{"compound": "CdI2-type tin diselenide", "system": "-2.25% axial strain in the [1-100] direction", "method": "LDA", "E_strain [meV per atom]": 3.793, "axial stress under uniaxial loading (tensile positive) [GPa]": -2.165}
{"compound": "PbS", "system": "sheet", "method": "HSE06@PBE", "calculated Eg [eV]": 2.10}
{"compound": "NiZnSn2", "space_group": "P-3m1", "method": "PET-OMat-S (machine-learned potential)", "frequency of the lowest Γ-point optical mode (negative values denote imaginary frequencies) [cm^-1]": 98.73}
{"compound": "AuCu3Sn4", "space_group": "P2/m", "method": "PW91", "DOS near EF (about ±0.2 eV) [states/eV per atom]": 0.322}
{"compound": "PtPdS4", "system": "sheet, -1.5% biaxial strain in its plane", "method": "rev-vdW-DF2", "remark": "doubtful", "electron effective mass m* [m0]": 0.43}
{"compound": "rhombohedral SnSi5C6", "space_group": "R3, no. 146", "system": "-1.6% equibiaxial strain in (0001)", "method": "GGA-PBEsol", "out-of-plane strain normal to (0001) [%]": 0.412}
{"compound": "orthorhombic tantala (Ta2O5)", "space_group": "Cmmm, no. 65", "system": "-1.2% equibiaxial strain in (010)", "method": "GGA-PBEsol", "hole conductivity effective mass (directional harmonic mean) [m0]": 2.101, "E_strain [meV per atom]": 7.034, "avg. in-plane stress (+ = tension) [GPa]": -6.601}
{"compound": "KBiO2", "space_group": "R-3m", "method": "GGA-PBEsol", "remark": "doubtful", "hole conductivity effective mass (directional harmonic mean) [m0]": 2.477}
{"compound": "rhombohedral lithium osmate (LiOsO3)", "space_group": "R-3c, no. 167", "method": "RPBE", "DOS near EF (about ±0.2 eV) [states/eV per atom]": 0.537}
{"compound": "nickel(II) telluride (NiTe)", "system": "freestanding sheet, ε_biax = +2.4% in plane", "method": "GGA-PBE", "remark": "doubtful", "E_strain [meV per atom]": 5.584}
{"compound": "orthorhombic Ta2LiAgO6", "space_group": "Cmmm, no. 65", "method": "PW91", "calculated lowest direct bandgap [eV]": 1.639}
{"compound": "zirconium nitride bromide (ZrNBr)", "system": "freestanding sheet, ε_biax = -1% in plane", "method": "GGA-PBEsol", "electron effective mass m* [m0]": 0.57}
{"compound": "Al8P3As5", "space_group": "P2", "method": "MACE-MPA-0+D3(BJ) (machine-learned potential)", "bulk modulus B [GPa]": 94}
{"compound": "tetragonal TiSnPb2O6", "space_group": "P4/mmm, no. 123", "method": "SevenNet-0 (machine-learned potential)", "heat of formation [eV/atom]": -1.86}
{"compound": "orthorhombic ReMo2WS8", "space_group": "Imm2, no. 44", "system": "+1.6% equibiaxial strain in (010)", "method": "rev-vdW-DF2", "remark": "doubtful", "DOS near EF (about ±0.4 eV) [states/eV per atom]": 0.253}
{"compound": "AlNbO4", "space_group": "Cmmm", "system": "-1% biaxial strain in the (001) plane", "method": "GGA-PBE", "V/N [A^3/atom]": 10.4}